Simulation summary

## fluorinated hexagonal wurtzite (P6_3mc) ZnO(10-10) with 11.9 F/nm², ligand transfer F* + Al(CH3)3 → CH3* + AlF(CH3)2, which hands CH3 to a top Zn atom (originally bonded to 4 F and 1 O), surface area of 1.34 nm² per cell
HSE06-D3(BJ)//r2SCAN+rVV10 results
remark: not checked against measurements; the surface is metastable, as it has a lower form
energy of the most stable bound state found, relative to the separated reactants: -2.40 eV
reaction energy from the strongest-bound state located to the separated products: 1.90 eV

## fluorinated β-Ga2O3(010), with 11.6 F per nm², ligand transfer F* + AlCl2(CH3) → Cl* + AlFCl(CH3), which hands Cl to a top Ga atom (originally bonded to 3 F and 2 O), 1.37 nm² cell
HSE06-D3(BJ)//r2SCAN+rVV10 results
remark: not checked against measurements; the surface is metastable, as it has a lower form
energy of the most stable bound state found, relative to the separated reactants: -3.18 eV
reaction energy from the strongest-bound state located to the separated products: 2.48 eV

## (100) face of β-ZrF4, ligand transfer F* + AlCl(CH3)2 → Cl* + AlF(CH3)2, which hands Cl to a top Zr atom (originally bonded to 6 F), surface area of 1.54 nm² per cell
RPBE//r2SCAN+rVV10 results
remark: not checked against measurements
energy of the most stable bound state found, relative to the separated reactants: -0.42 eV
reaction energy from the strongest-bound state located to the separated products: 0.60 eV

## amorphous Al2O3 with 7.2 F per nm², ligand transfer F* + SiHCl(CH3)2 → Cl* + SiHF(CH3)2, which hands Cl to a top Al atom (originally bonded to 2 O and 2 F), 1.11 nm² cell
RPBE//r2SCAN+rVV10 results
remark: not checked against measurements; one patch of a glass that a learned potential made; the surface is metastable, as it has a lower form
energy of the most stable bound state found, relative to the separated reactants: -0.46 eV
reaction energy from the strongest-bound state located to the separated products: 0.42 eV